DFT results

Task: estimate the r2SCAN molecular dynamics result for the recoil ejection of MoF from the surface of F/Mo(100) at a coverage of 5.1 atoms/nm² (outward-normal kick to the whole MoF group incl. shared ligands, 9 Mo-Mo and 1 F-Mo bonds to the surface, Mo 1.48 Å below the highest atom, 0.79 nm² cell, 0 K, single trajectory at 7.331 eV recoil).
Answer: greatest atomic displacement in the substrate at the instant the recoiling MoF escapes 0.28 Å

Task: estimate the r2SCAN molecular dynamics result for the recoil ejection of SO3 from the surface of monolayer MoS2 with 5.7 O per nm² added (kick along the outward normal to the group SO3 as a whole with ligands that it shared with its neighbours, which has 1 S-Mo, 1 S-O and 1 O-Mo bonds to the surface and whose S lies 1.18 Å below the highest atom, 1.40 nm² cell at 0 K, one trajectory after a recoil of 3.903 eV) (remark: may be off, as the trajectory didn't conserve energy well).
Answer: greatest atomic displacement in the substrate at the instant the recoiling SO3 escapes 1.07 Å

Q: What does r2SCAN molecular dynamics give for the recoil ejection of Si2Br5 from the surface of bare p(2×2) buckled-dimer (100) surface of silicon modified by adding 13.5 bromine atoms per square nanometer (Si2Br5 with 1 Si-Si bond to the surface given 1.925 eV of translational energy straight out along the normal, its Si starting 3.48 Å under the highest atom, single run in a 1.18 nm² cell at 0 K) (remark: may be off, as the trajectory didn't conserve energy well)?
A: The greatest atomic displacement in the substrate at the instant the recoiling Si2Br5 escapes is 2.39 Å.

Q: What does r2SCAN molecular dynamics give for the recoil ejection of SiH2 from the surface of H-passivated Si0.5Ge0.5(100)-2×1 (one H on every dimer atom) after an uptake of 2.4 HF/nm² (single trajectory, recoil energy 5.216 eV, whole SiH2 group kicked along the outward surface normal, 2 Si–Ge bonds to the surface, group's Si atom 2.95 Å below the topmost atom, 1.22 nm² cell, 0 K)?
A: The greatest atomic displacement in the substrate at the instant the recoiling SiH2 escapes is 0.70 Å.

Task: estimate the r2SCAN molecular dynamics result for the recoil ejection of HCl from the surface of hydroxylated monoclinic HfO2(001), with 7.6 bridging OH per nm², then modified (added HCl: 7.6 per nm²) (kick along the outward normal to the group HCl as a whole, which has no covalent bonds to the surface and whose Cl is outermost, 1.06 nm² cell at 0 K, one trajectory after a recoil of 0.3624 eV).
Answer: greatest atomic displacement in the substrate at the instant the recoiling HCl escapes 0.18 Å

Q: What does r2SCAN molecular dynamics give for the recoil ejection of WCl2 from the surface of Cl/W(110) at a coverage of 7.1 atoms/nm² (outward-normal kick to the whole WCl2 group incl. shared ligands, 10 W-W and 4 Cl-W bonds to the surface, W 1.93 Å below the highest atom, 0.85 nm² cell, 0 K, single trajectory at 11.87 eV recoil)?
A: The greatest atomic displacement in the substrate at the instant the recoiling WCl2 escapes is 0.20 Å.